DFT results

According to hybrid DFT (HSE06), tetragonal NiAuIn4 (P4/mmm) has an elastic constant C33 of 119.3 GPa, an elastic constant C44 of 40.43 GPa, a Voigt-Reuss-Hill Poisson ratio ν_VRH of 0.310, a longitudinal wave velocity of the polycrystalline aggregate of 3.737 km s⁻¹, an isotropic aggregate V_S of 1.960 km s⁻¹ and a θ_D from elastic constants of 234.7 K.

According to DFT (PBEsol), β-lutetium pyrosilicate has a ΔH_f of -3.3 eV/atom.